Calculated properties

HSE06 ΔSCF on r2SCAN geometries run on low-density amorphous InGaZnO4 (4.75 g/cm³), O atom (neighbours Ga at 1.81 Å (which has 4 O), Zn at 1.92 Å (4 O), In at 2.12 Å (5 O); 3.58 Å from the defect) at an O vacancy holding one H (charge -1; as H on metal; the missing O was bonded to 2 In and 1 Ga; nearest metals Ga at 1.8 Å, In at 2.2 Å, Zn at 2.7 Å, Ga at 3.0 Å and In at 3.2 Å) (remark: not checked against measurements; a learned potential made the glass; it may ionize in a larger cell; metals trap two of the electrons, and in HSE06 such forms are almost never as stable as charge +1; without the cell's charged background, about 0.2 eV higher per unit of positive charge) finished: core-level O 1s binding-energy shift (relative to its element's mean in the defect-free film) = -0.35 eV